## ScPtP (P21/m, No. 11)
DFT-r2SCAN results
unscreened Drude plasma energy: 1.86 eV
minimum principal-axis bare plasma energy ħω_p,min: 1.42 eV
first (lowest) plasmon energy: 19.35 eV
fraction of incident sunlight absorbed by an opaque specimen: 53 %
fraction of daylight transmitted by a 10-nm-thick film: 21 %
spectral width of the indefinite-permittivity range: 0.00 eV

## Sc4C5 (Pbam, No. 55)
DFT-r2SCAN results
unscreened Drude plasma energy: 3.50 eV
minimum principal-axis bare plasma energy ħω_p,min: 2.90 eV
first (lowest) plasmon energy: 11.19 eV
fraction of incident sunlight absorbed by an opaque specimen: 58 %
fraction of daylight transmitted by a 10-nm-thick film: 48 %
spectral width of the indefinite-permittivity range: 0.00 eV